DFT results

With r2SCAN+D3(BJ), we obtain for an As(Sb) center (site 4 of 4) in Sb4Te3 in C2/m (site fraction 1/24) a lattice constant a of 7.428 Å, a lattice constant b of 4.290 Å, a mean distance from the doped site to its 6 nearest neighbours of 2.975 Å and a change in volume per atom of -0.586 %.
With r2SCAN, we obtain for a sheet of S5Se5Sn3Zr2 in Cm (1-layer) an ionization energy of 6.34 eV.
Calculations on intermetallic SrPt2GaAl in I-4m2 with WC (remark: doubtful: it includes the strain energy of another functional's geometry) yield a formation energy of -0.91 eV per atom.
With r2SCAN, we obtain for ordered Ta0.4375Nb0.5625 in Pm-3m a density of states within about 0.4 eV of the Fermi level of 1.368 states/eV per atom.
With r2SCAN+rVV10, we obtain for the (100) surface of SrGeOSe2 in P212121 (7.0 Å film) a surface energy of 0.62 J/m².
Calculations on the (100) surface of intermetallic Sc2Co2Zn in Immm (t_film = 5.9 Å) with vdW-DF2 (remark: doubtful: it includes the strain energy of another functional's geometry) yield a surface energy of 1.60 J/m².
With r2SCAN, we obtain for Pt substituting for Ni (4-fold site) in Y2IrNi3Ga4 in C222 (1 in 9) a substitution energy of -1.13 eV.
With PBEsol, we obtain for the (11-20) surface of Ge3S2Se2Sn in R3m (t_film = 3.9 Å) a surface energy of 0.23 J/m².
Calculations on a V(Fe)[0] center in spinel FeS4Yb2 (pure-element reservoirs, 28-atom supercell) with PBEsol (remark: doubtful) yield a formation energy of 2.46 eV.
Calculations on the (110) surface of intermetallic SrLa2Ag in P4mm (t_film = 10.6 Å) with PBEsol yield a density of states within about 0.2 eV of the Fermi level of 1.180 states/eV per atom.
Calculations on a Co(Fe) center in iron platinum nickel nitride (Fe2PtNiN) in P4/mmm (site fraction 1/12) with BEEF-vdW (remark: doubtful: it includes the strain energy of another functional's geometry) yield a substitution energy of 0.33 eV.
Calculations on the (110) surface of intermetallic PdNiZnIn in F-43m (t_film = 4.3 Å) with vdW-DF-cx yield a density of states within about 0.2 eV of the Fermi level of 0.524 states/eV per atom.
With HSE06, we obtain for the (001) surface of beta-HNSr (t_film = 11.1 Å) a calculated smallest direct gap of 1.894 eV.
Calculations on a V(Hf)[0] center (site 3 of 3) in hafnium zirconium titanium nitride (Hf3Zr4TiN8) in Cm (48-atom supercell) with WC yield a density of states within about 0.4 eV of the Fermi level of 0.299 states/eV per atom.
With r2SCAN+rVV10, we obtain for a Mn(Nb) center in niobium diarsenide (NbAs2) in C2/m (site fraction 1/16) (remark: doubtful: the moment doesn't fit the electron count, so bands are partly filled on this k-mesh) a calculated gap between filled and empty levels of 0.000 eV.
Calculations on AgMnO4 in P21/c with GW (G0W0@PBE) yield a calculated band gap of 1.67 eV.
With r2SCAN+D4, we obtain for a V(Ga)[0] center in indium gallium phosphide (In2GaP3) in P-4m2 (24-atom supercell) (remark: doubtful: the moment doesn't fit the electron count, so bands are partly filled on this k-mesh) a net spin moment of the cell of 0.808 μB and a largest spin moment on one atom of 0.329 μB.
With r2SCAN+SOC, we obtain for a Cd(Al) center (10-fold site) in intermetallic LaAl in Cmcm (site fraction 1/16) (remark: doubtful: it includes the strain energy of another functional's geometry) a substitution energy of 0.37 eV.
Calculations on Cu substituting for Mn (site 3 of 3) in La2Mn3RhP4 in P-4m2 (1 in 9) with HSE06 (remark: doubtful: the cells may be in different spin or electronic states, so their differences needn't come from the stated change) yield a density of states within about 0.4 eV of the Fermi level of 0.340 states/eV per atom and a net spin moment of the cell of 34.81 μB.
Calculations on Hf substituting for Sc in CaScSn6 in P4/mmm (1 in 4) with PET-OMAD-S (machine-learned potential) yield a substitution energy of 1.06 eV.
Calculations on AgCuSbS4 in Imma with PBEsol+DMFT yield a largest lasting moment of a d shell in the paramagnet of 0.071 μB and a largest instantaneous moment of a d shell of 0.502 μB.
With r2SCAN, we obtain for Ni substituting for Co in Pt2Co2SiGe in P4mm (12.5% Ni) a lattice constant a of 3.592 Å, a lattice constant c of 6.111 Å, a mean distance from the doped site to its 12 nearest neighbours of 2.579 Å and a change in volume per atom of -0.195 %.
With HSEsol, we obtain for a sheet of AsSeCl in P21/m (1 layer) a calculated smallest direct gap of 1.906 eV.
With HISS, we obtain for a S(O) center (next to 2 Fe) in barium zirconium iron oxide (Ba3ZrFe2O9) in P-3m1 (S doping level: 11.1%) (remark: doubtful: the moment doesn't fit the electron count, so bands are partly filled on this k-mesh) a calculated widest gap near the Fermi level of 0.298 eV, a calculated gap between filled and empty levels of 0.000 eV, a net spin moment of the cell of 8.5 μB and a largest spin moment on one atom of 3.917 μB.
Calculations on a Sb(Bi) center in rhombohedral AlBiO3 (Sb doping level: 12.5%) with mBJ yield a calculated widest gap near the Fermi level of 3.712 eV and a calculated gap between filled and empty levels of 3.712 eV.
Calculations on a neutral Si vacancy in Hf4NiSi in I422 (24-atom cell) with PBEsol yield a density of states within about 0.4 eV of the Fermi level of 1.099 states/eV per atom.
Calculations on the (010) surface of double perovskite La2MgO6Pt (t_film = 11.3 Å) with PBEsol yield a calculated smallest direct gap of 0.495 eV.
With r2SCAN, we obtain for platinum zinc antimonide (Pt3ZnSb2) in Cmcm a density of states within about 0.4 eV of the Fermi level of 0.359 states/eV per atom, a shear modulus (Hill average) of 43.27 GPa, a Young's modulus (Hill average) of 117.5 GPa, a Poisson's ratio (Hill average) of 0.358, a longitudinal speed of sound in a polycrystal of 3.909 km/s and a transverse speed of sound in a polycrystal of 1.840 km/s.
With r2SCAN, we obtain for a Ge(Se) center in wurtzite magnesium selenide in P6_3mc (site fraction 1/24) a lattice constant a of 4.240 Å, a lattice constant c of 6.801 Å, a mean distance from the doped site to its 4 nearest neighbours of 2.689 Å and a change in volume per atom of 0.669 %.
With PBEsol, we obtain for intermetallic Fe5Ag3PtNi in Pmm2 a magnetic moment of 1.50 μB per atom.
Calculations on a neutral O interstitial in Ni5Ga6 in C2/m (33-atom cell, Ni-rich) with LDA (remark: doubtful: it includes the strain energy of another functional's geometry) yield a formation energy of -0.22 eV.
With SG4, we obtain for a Cu(i)[0] center in ordered GeS0.125Se0.875 in Cm (pure-element reservoirs, 32-atom supercell) (remark: doubtful: it includes the strain energy of another functional's geometry) a formation energy of 0.90 eV.